Calculated properties

We ran RPBE//r2SCAN+rVV10 on the reaction Hf* + 4 F* + 4 HBr(g) → Hf vacancy + HfBr4(g) + 4 HF(g) at a top Hf atom (originally bonded to 6 F; already out on the surface, 6.3 Å from its lattice site) on fluorinated m-HfO2(-111) with 18.3 F/nm² (for a reconstructed variant of the surface, lateral cell area 1.31 nm²) (remark: r2SCAN+rVV10 missed its lab check on which materials etch; the surface has many rebuilt forms, and lower ones may exist; the surface is metastable, as it has a lower form) and found that its overall reaction energy, normalized per atom removed is 1.84 eV.

We ran RPBE//r2SCAN+rVV10 on the etch reaction LaCl3(s) + C2H6(g) → LaCl2(C2H5)(g) + HCl(g) of solid LaCl3 (P63/m) (remark: only r2SCAN+rVV10 has a lab check's verdict) and found that its overall reaction energy, normalized per atom removed is 4.08 eV.

We ran ωB97M-V//r2SCAN+rVV10 on the reaction Ti* + 4 F* + 4 Ga(NMe2)3(g) → Ti vacancy + Ti(NMe2)4(g) + 4 GaF(NMe2)2(g) at a top Ti atom (originally bonded to 4 O and 2 F) on fluorinated anatase TiO2(101) with an F coverage of 10.3 nm⁻² (surface unit cell of 1.16 nm²) (remark: r2SCAN+rVV10 missed its lab check on which materials etch) and found that its overall reaction energy, normalized per atom removed is 4.88 eV.

When the reaction Al* + 3 F* + 3 NH3(g) → Al(NH2)3(g) + 3 HF(g) at the added Al atom (originally bonded to 5 F) on α-AlF3(01-12) with one added AlF3 unit (1.92 nm² cell) is calculated with RPBE//r2SCAN+rVV10 (remark: r2SCAN+rVV10 missed its lab check on which materials etch), the overall reaction energy, normalized per atom removed is 4.83 eV.

When the reaction Sn* + 4 F* + 3 SiI4(g) → Sn vacancy + SnFI3(g) + 3 SiFI3(g) at a top Sn atom (originally bonded to 5 O and 1 F) on fluorinated (110) surface of rutile SnO2 bearing 9.3 F atoms per nm² (surface unit cell of 1.29 nm²) is calculated with r2SCAN+rVV10 (remark: this method missed its lab check on which materials etch; sensitive to the slab's thickness), the overall reaction energy, normalized per atom removed is 2.27 eV.